Simulation summary

Formula  Space group  Theory  Remark  Magnetization M [Bohr magnetons per atom]  expt.
Si2As2Te  Cmc2_1, #36  r2SCAN  -  0.00  -
SrMgSi2O6  C2/c, #15  PBE  -  0.00  -
KAl2Ge2  Pnma, #62  r2SCAN  -  0.00  -
CeUNi2Al  Cmmm, #65  r2SCAN  the magnetic order is undecided  0.46  -
K2Zn3S4  Ibam, #72  PBE  -  0.00  -
Li2ThMn4Ge4  I4/mmm  r2SCAN  -  0.00  -
hcp nickel  -  PBE  -  0.64  Ni (Fm-3m): saturation moment per atom = 0.6 μB (bulk)
MgPtF6  R-3, #148  r2SCAN  -  0.00  -
BiCoO3  Pnma  r2SCAN+U  -  0.00  -
Li2SrSi2  I4/mmm, #139  PBE  -  0.00  -
KSrMo2O6  I-4m2, #119  r2SCAN+U  -  0.00  -
Cs3MoO3  P-1, #2  r2SCAN  -  0.00  -
(BrCl)(ICl)  Aem2  r2SCAN+D4  -  0.00  -
Zr2TiAg2  I4/mmm, #139  r2SCAN  -  0.00  -
SrPtIn2  Cmcm, #63  r2SCAN  -  0.00  -
KTlTe2  I222  r2SCAN+rVV10  -  0.00  -